Computed values

We ran r²SCAN on NbC (columbium carbide) (P6$_{3}$/mmc) (non-spin-polarized) and found that its formation energy per atom is -0.57 eV atom⁻¹. Experimentally, NbC (Fm-3m) has a formation enthalpy of -138.9 kJ/mol (298 K).
When Cs$_{3}$TlI$_{4}$ (R-3m) is calculated with HSE06, the computed minimum direct band gap is 4.16 eV.
When W$_{3}$N$_{5}$ (C2/m) is calculated with r²SCAN, the net magnetization is 0.00 Bohr magnetons per atom.
We ran r²SCAN on the ScMgCBr (10-13) surface (P6$_{3}$mc) (remark: perhaps lowered by a distortion) and found that its surface energy σ is 1.03 J m-2.
We ran r²SCAN on HfMo$_{2}$O$_{5}$ (C2/c) and found that its calculated density is 8.25 g/cm3, its energy above the lowest-energy combination of other phases is 57 meV atom⁻¹, its energy of cohesion is 6.53 eV atom⁻¹ and its density of states at the Fermi level is 0.05 per eV per atom.
When Nb$_{2}$MoO$_{6}$ (P4$_{2}$nm) is calculated with r²SCAN, the site magnetic moment (max.) is 1.09 Bohr magnetons, the magnetisation μ$_{0M}$ is 0.00 T and the magnetic energy difference ΔE = E$_{other}$ − E$_{FM}$ (lowest-energy other order) is -53 meV per magnetic atom.
We ran r²SCAN on FeScGaAlN$_{4}$ (P2$_{1}$) and found that its formation energy per atom is -1.01 eV atom⁻¹.
We ran r²SCAN on CaCdVO$_{3}$Te (P2$_{1}$) (remark: the magnetic order is undecided) and found that its site magnetic moment (max.) is 1.46 Bohr magnetons, its magnetisation μ$_{0M}$ is 0.09 T, its unsigned degree of spin polarisation at E$_{F}$ is 53 % and its magnetic energy difference ΔE = E$_{other}$ − E$_{FM}$ (lowest-energy other order) is 0.0 meV per magnetic atom.
We ran r²SCAN on Pm$_{3}$Sc$_{3}$Tl$_{2}$C$_{2}$ (R-3m) and found that its formation energy per atom is -0.54 eV atom⁻¹.
We ran r²SCAN on VW2 (P-3m1) and found that its average volume per atom is 15.0 Å³ per atom.
We ran r²SCAN on IrZn$_{4}$C$_{3}$ (P-3m1) and found that its calculated density is 7.51 g/cm3, its energy above the lowest-energy combination of other phases is 91 meV atom⁻¹, its energy of cohesion is 4.55 eV atom⁻¹ and its density of states at the Fermi level is 0.19 per eV per atom.
When ScSnSbS$_{5}$ (P2$_{1}$/m) is calculated with r²SCAN+rVV10, the calculated density is 3.59 g/cm3, the energy above the lowest-energy combination of other phases is 58 meV atom⁻¹ and the energy of cohesion is 4.16 eV atom⁻¹.
When MgFe$_{3}$Al$_{2}$ (P-3m1) is calculated with r²SCAN, the calculated density is 4.93 g/cm3, the energy above the lowest-energy combination of other phases is 162 meV atom⁻¹, the energy of cohesion is 3.85 eV atom⁻¹ and the density of states at the Fermi level is 0.46 per eV per atom.
We ran r²SCAN on the (11-22) surface of Zr3O (P6322) and found that its surface energy σ is 1.97 J m-2.
We ran r²SCAN on Ba4Zn3Fe2Si3O16 (P21) and found that its formation energy per atom is -2.59 eV atom⁻¹.
When MoMnSb$_{2}$ (Cm) is calculated with r²SCAN+rVV10 (remark: the magnetic order is undecided), the net magnetization is 0.92 Bohr magnetons per atom.
When CoPd$_{11}$Tl$_{12}$ (Fmmm) (double counting: fixed, bands: r2scan, kelvin: 600) is calculated with r²SCAN+DMFT at 600 K with a fixed double counting, paramagnetic, the charge gap of the paramagnetic DMFT solution is 0.0 eV, the DMFT mass enhancement 1/Z is 1.18, the Sommerfeld coefficient γ per formula unit from DMFT is 40.0 mJ/(mol K²), the largest persistent on-site moment along one axis in the paramagnetic DMFT solution is 0.68 Bohr magnetons and the largest equal-time local moment ⟨m_z²⟩^(1/2) from dynamical mean-field theory (DMFT) is 1.60 Bohr magnetons.
When Ag$_{4}$Hg$_{3}$Sn$_{2}$Se$_{9}$ (P1) is calculated with r²SCAN+rVV10, the average volume per atom is 26.9 Å³ per atom.
We ran r²SCAN on TaFeAl$_{2}$ (P4/nmm) and found that its net magnetization is 0.00 Bohr magnetons per atom.
When Lu$_{2}$Mn$_{3}$Ru (P6$_{3}$/mmc) (double counting: fixed, kelvin: 600) is calculated with PBEsol+DMFT at 600 K with a fixed double counting, the minimum of the magnetic-ion character at the VBM and at the CBM (DMFT, 0 if gapless or if the gap is set by a wide band) is 0.00 %.
We ran r²SCAN+U on Mn$_{3}$AlO$_{6}$ (Ia-3) and found that its site magnetic moment (max.) is 3.31 Bohr magnetons, its magnetisation μ$_{0M}$ is 0.00 T and its magnetic energy difference ΔE = E$_{other}$ − E$_{FM}$ (lowest-energy other order) is -17 meV per magnetic atom.
We ran r²SCAN+rVV10 on Sn$_{3}$Se$_{5}$ (Pnma) and found that its formation energy per atom is -0.41 eV atom⁻¹.
When NaCl-type indium monoantimonide (non-spin-polarized) is calculated with r²SCAN+rVV10, the formation energy per atom is -0.06 eV atom⁻¹. Experiment gives InSb (cubic, F-43m) a formation enthalpy of -30.5 kJ/mol (298 K).
We ran r²SCAN on CdFe$_{2}$Te$_{4}$ (I-42m) and found that its net magnetization is 0.00 Bohr magnetons per atom.